Simulation summary

PBEsol predicts that CuInSn2P4 (I-4) (+2.4% uniaxial strain along [001], other dimensions held) has an energy relative to the unstrained structure of 4.048 meV atom⁻¹ and a uniaxial stress σ (positive in tension) of 2.508 GPa.

r2SCAN predicts that IrCoGeSi (P2₁) (-1% uniaxial deformation along [001]) has an energy relative to the unstrained structure of 0.296 meV atom⁻¹ and a uniaxial stress σ (positive in tension) of -0.744 GPa.

PBE gives Zn2STe (P-4m2) (-1% biaxial strain in the (001) plane) an energy relative to the unstrained structure of 1.195 meV atom⁻¹ and an average in-plane stress (tensile positive) of -0.758 GPa.

PET-OMat-S (machine-learned potential) gives In₄NP₂Sb (P-4m2) ([001]–[100] shear strain: +4.5%) an energy relative to the unstrained structure of 4.861 meV atom⁻¹ and a shear stress τ of 1.391 GPa.

GFN1-xTB (tight binding) predicts that wurtzite AlAs (P6₃mc) (-3.6% [11-20] uniaxial strain, lateral dimensions fixed) has an energy relative to the unstrained structure of 9.982 meV atom⁻¹ and a uniaxial stress σ (positive in tension) of -4.264 GPa.

PET-MAD-S 1.6 (machine-learned potential) predicts that LuTiO3Cl (C2/m) (-0.8% biaxial strain in the (010) plane) has an energy relative to the unstrained structure of 0.907 meV atom⁻¹ and an average in-plane stress (tensile positive) of -1.260 GPa.

PBE gives Rb₅CuSe₃ (P-62m) (biaxial ε_∥ = +2%, (11-20) plane) an energy relative to the unstrained structure of 1.679 meV atom⁻¹ and an average in-plane stress (tensile positive) of 0.318 GPa.

PBEsol+D3(BJ) gives RbBr (Pm-3m) (biaxial ε_∥ = -2%, (001) plane) an energy relative to the unstrained structure of 4.054 meV atom⁻¹ and an average in-plane stress (tensile positive) of -1.014 GPa.

PBE+D3(BJ) gives ordered GaTe₀.₅Se₀.₅ (R3m) (biaxial ε_∥ = -1%, (0001) plane) an energy relative to the unstrained structure of 1.760 meV atom⁻¹ and an average in-plane stress (tensile positive) of -0.964 GPa.

PBEsol gives MgZnO2 (P3m1) (-3% uniaxial strain along [11-20]) an energy relative to the unstrained structure of 4.337 meV atom⁻¹ and a uniaxial stress σ (positive in tension) of -3.827 GPa.

MACE-MPA-0 (machine-learned potential) predicts that Mg₃Sb₂P₄ (P-43m) (under biaxial strain of +3.6% in the (001) plane, other dimensions fixed) has an energy relative to the unstrained structure of 21.12 meV atom⁻¹ and an average in-plane stress (tensile positive) of 3.537 GPa.

r2SCAN predicts that Rb2Au2I5Cl (Cm) (-3% biaxial strain in the (100) plane, other dimensions held) has an energy relative to the unstrained structure of 9.736 meV atom⁻¹ and an average in-plane stress (tensile positive) of -1.414 GPa.

PET-MAD-S 1.6+D3(BJ) (machine-learned potential) predicts that KAgTe (P4/nmm) (+0.5% uniaxial strain along [100]) has an energy relative to the unstrained structure of 0.086 meV atom⁻¹ and a uniaxial stress σ (positive in tension) of 0.197 GPa.

PET-OMat-S (machine-learned potential) predicts that ordered In₀.₅Ga₀.₅P₀.₅As₀.₅ (Pm) (under biaxial strain of +3% in the (100) plane, other dimensions fixed) has an energy relative to the unstrained structure of 19.02 meV atom⁻¹ and an average in-plane stress (tensile positive) of 3.776 GPa.

r2SCAN predicts that Hg5S4Te (I-4m2) (+3% biaxial strain in the (100) plane) has an energy relative to the unstrained structure of 11.74 meV atom⁻¹ and an average in-plane stress (tensile positive) of 2.306 GPa.

SevenNet-l3i5+D3(BJ) (machine-learned potential) predicts that InCuGa₂O₄ (P-6m2) ([0001]–[11-20] shear strain: +2.25%) has an energy relative to the unstrained structure of 0.384 meV atom⁻¹ and a shear stress τ of 0.459 GPa.